Simulation summary

* bare TiSi$_2$ (001) substrate (C54 phase), surface Ti atom (bonded to 8 Si, and to O of the adsorbate; level with the adsorbate-free surface's top heavy atom; one of 2 alike) beside intact adsorbed EtCOOH, surface coverage 0.64 nm⁻²: RPBE ΔSCF on r2SCAN+rVV10 geometries (remark: its lab check passed, but had no case like this; the thin slab distorts; the surface is metastable, as it has a lower form; its calibration, in a metal, may not carry over; a bond of the surface opens) E$_B$(Ti 2p3/2) (E$_F$ = 0, calibrated to one experimental line) 453.90 eV
* clean TiN(100) slab, surface Ti atom (bonded to 5 N, and to Cl of the adsorbate; 0.1 Å below the adsorbate-free surface's top heavy atom; one of 5 alike) beside intact adsorbed Si2Cl6, surface coverage 0.86 nm⁻²: PBEsol ΔSCF on r2SCAN+rVV10 geometries (remark: its lab check passed, but had no case like this; partly dissociated, with a bond stretched by over 18%; its calibration, in a metal, may not carry over) E$_B$(Ti 2p3/2) (E$_F$ = 0, calibrated to one experimental line) 454.93 eV